DFT results

When the reaction CHNH2* → NH2* + CH* on Mo/Si-terminated tetragonal MoSi2(110) is calculated with rev-vdW-DF2, the stretched C-N bond length in the TS geometry (bond breaking) is 1.95 Å, the transition-state imaginary-mode wavenumber with immobile slab atoms, sign dropped is 439 cm^-1, the net QTAIM charge on the adsorbate in the transition state is -1.53 e and the ΔE_ZPE‡ for the forward reaction is -0.10 eV.

When CH3C(C)N(ads) → CH3CC(ads) + N(ads) on the Mo(321) surface is calculated with rev-vdW-DF2, the stretched C-N bond length in the TS geometry (bond breaking) is 1.78 Å, the transition-state imaginary-mode wavenumber with immobile slab atoms, sign dropped is 460 cm^-1, the net QTAIM charge on the adsorbate in the transition state is -2.17 e and the ΔE_ZPE‡ for the forward reaction is -0.07 eV.

We ran rev-vdW-DF2 on the elementary step CH3NH* → CH3* + NH* over the Si termination of C49-TiSi2(021) indexed with a < c < b and found that its stretched C-N bond length in the TS geometry (bond breaking) is 2.04 Å, its transition-state imaginary-mode wavenumber with immobile slab atoms, sign dropped is 647 cm^-1, its net QTAIM charge on the adsorbate in the transition state is -1.02 e and its ΔE_ZPE‡ for the forward reaction is -0.16 eV.